{"compound": "MnFe2Ni", "space_group": "I4/mmm", "system": "+2% (001) biaxial strain", "method": "PBEsol+DMFT", "maximum long-time d-shell magnetic moment in the paramagnetic phase [μ_B]": 1.671, "largest instantaneous d-shell magnetic moment [μ_B]": 2.598, "quasiparticle mass renormalization": 3.017}
{"compound": "Sc2HfN3", "space_group": "P-3m1", "method": "hybrid DFT (HSE06)", "cell volume per atom [Å^3/atom]": 11}
{"compound": "Al2CS", "space_group": "P-4m2", "system": "[001]–[110] shear strain: +2.25%", "method": "hybrid DFT (HSE06)", "computed band gap [eV]": 1.2}
{"compound": "Zn2ScSn", "space_group": "P4/mmm", "method": "SOGGA", "mean density of states in a window of roughly ±0.2 eV centred on E_F [states/eV per atom]": 0.285, "⟨v_F⟩ [10⁵ m/s]": 8.306, "VRH shear modulus G [GPa]": 58.88, "E_VRH [GPa]": 144.3, "elastic constant C11 [GPa]": 162.3, "elastic constant C12 [GPa]": 62.43}
{"compound": "KVOBr3Cl", "space_group": "P1", "method": "DFT (r2SCAN)", "remark": "without LO-TO splitting", "maximum zone-center phonon frequency (no LO-TO splitting) [1/cm]": 1013}
{"compound": "BaTa2O6", "space_group": "Pbam", "method": "hybrid DFT (HSE06)", "wavenumber of the lowest-lying optical phonon at the Brillouin zone centre (negative if imaginary) [1/cm]": 49.14}
{"compound": "La3Au3Bi2SbH3", "space_group": "R3", "method": "hybrid DFT (HSE06)", "remark": "without LO-TO splitting", "maximum zone-center phonon frequency (no LO-TO splitting) [1/cm]": 1419}
{"compound": "Pt3Ni2Cu", "space_group": "P4/mmm", "method": "PET-OMat-S (machine-learned potential)", "wavenumber of the lowest-lying optical phonon at the Brillouin zone centre (negative if imaginary) [1/cm]": 61.05}
{"compound": "ilmenite-type MnNiO3", "space_group": "R-3", "system": "-2% (0001) biaxial strain", "method": "DFT (r2SCAN)", "wavenumber of the lowest-lying optical phonon at the Brillouin zone centre (negative if imaginary) [1/cm]": 200.6}
{"compound": "ordered NaMg0.5Hg0.5F3", "space_group": "R3", "system": "+0.5% uniaxial deformation along [1-100]", "method": "hybrid DFT (HSE06)", "computed band gap [eV]": 5.0}
{"compound": "MoRu2", "space_group": "C2/c", "system": "keeping the MoNi2 lattice", "method": "DFT (PBEsol)", "mean density of states in a window of roughly ±0.2 eV centred on E_F [states/eV per atom]": 0.698, "free-carrier plasma energy averaged over all directions [eV]": 7.054, "directionally averaged resistivity–mean free path product [10⁻¹⁶ Ω m²]": 6.018}
{"compound": "InCl", "space_group": "Cmcm", "system": "+1.5% biaxial strain in the (001) plane", "method": "DFT (r2SCAN)", "wavenumber of the lowest-lying optical phonon at the Brillouin zone centre (negative if imaginary) [1/cm]": 20.61, "mean clamped-ion dielectric constant": 5.726, "polarization-averaged long-wavelength refractive index": 2.393}